r2SCAN gives YbZr2Ru3 in P4/mmm, #123 a computed band gap with spin-orbit coupling of 0.00 eV.

r2SCAN gives Ca2MgAu3Ge4 in P-4m2 a computed band gap with spin-orbit coupling of 0.00 eV.

r2SCAN predicts that V4CoIr5 in P4/mmm, #123 has a computed band gap with spin-orbit coupling of 0.00 eV.

r2SCAN predicts that Sc7Sn3N2 in I4/mmm, #139 has a computed band gap with spin-orbit coupling of 0.00 eV.

r2SCAN predicts that CaLaPdPt in F-43m, #216 has a computed band gap with spin-orbit coupling of 0.00 eV.

r2SCAN+U gives RbK2PuI8 in P-1 a computed band gap with spin-orbit coupling of 0.00 eV.

r2SCAN predicts that AgBi3O6 in Cmc21 has a computed band gap with spin-orbit coupling of 0.00 eV.

HSE06 gives Y6ZnTe3Se2 in C2/m, #12 a computed band gap with spin-orbit coupling of 0.00 eV.

r2SCAN predicts that Pt2AgSn in P4/mmm, #123 has a computed band gap with spin-orbit coupling of 0.00 eV.

r2SCAN gives KWTeO6 in P-31c a computed band gap with spin-orbit coupling of 0.00 eV.

r2SCAN predicts that Ba6Rh2PtAg in R3, #146 has a computed band gap with spin-orbit coupling of 0.00 eV.

r2SCAN predicts that La3Pt4In4 in Immm, #71 has a computed band gap with spin-orbit coupling of 0.00 eV.